Simulation summary

| formula | symmetry | theory | result |
|---|---|---|---|
| Nb3Se2 | I4/mmm | r2SCAN+D3(BJ) | volume 19.3 A^3/atom |
| W3VS4Se4 | P3m1 | r2SCAN+D3(BJ)-ATM | density of states within about 0.4 eV of the Fermi energy 0.107 states/eV per atom; spin polarization around the Fermi energy -40.03 %; maximum spin magnetic moment on a single atom 0.973 μB |